Simulation summary

formula; case; functional; remark; atomic charge of Al from Bader analysis [e]; total ligand charge from Bader analysis [e]; Δz of the Al atom (positive outward) [Å]; length of the shortest bond between Al and a surface atom [Å]; number of remaining Al–surface bonds
α-AlF3(01-12) at its sixfold-coordinated site; "top Al atom (originally bonded to 6 F) carrying 2 acnac (the surface has 2 F fewer; acnac = 4-iminopent-2-en-2-olate), periodic surface cell, 1.92 nm² in area"; r2SCAN+rVV10; a state may be metastable; 2.65; -1.57; -0.01; 1.81; 4
bare (0001) surface of α-Al2O3; "top Al atom (originally bonded to 3 O) carrying 3 Cl and 1 DME (the surface has 3 H on its O atoms; DME = 1,2-dimethoxyethane), periodic surface cell, 1.37 nm² in area"; r2SCAN+rVV10; a state may be metastable; 2.52; -2.53; 2.07; 1.76; 1